Formula, Symmetry, Case, Theory, Result
Cd4PbSn3S8, "Pmm2, No. 25", -, PET-OMat-S (machine-learned potential), volume per atom 23 Å³ per atom
MAX-phase niobium gallium carbide, -, "iron-for-gallium substitution (Fe_{Ga}), x_Fe = 12.5%", PBEsol+DMFT, highest long-lived on-site d-electron moment in the paramagnetic (PM) phase 2.162 Bohr magnetons; instantaneous d-shell moment (maximum over sites) 2.536 Bohr magnetons